According to HSE, NbPt₂Rh₂VZn₂ (space group C222, orthorhombic) has a density of states N(E) averaged over approximately EF ± 0.4 eV of 0.283 states/eV per atom, a spin polarization near EF of -5.07 %, a polycrystalline shear modulus in the Voigt-Reuss-Hill approximation of 90.67 GPa, a Hill-averaged Young's modulus of 238.4 GPa, a maximum phonon frequency at Γ (simulation cell) of 265.2 1/cm and a largest local spin magnetic moment μ_spin of 1.600 Bohr magnetons.